Simulation summary

Li3Ba4H10 (I4/mmm, tetragonal) was studied in r²SCAN+rVV10, where its V/N equals 14.1 Å³/atom.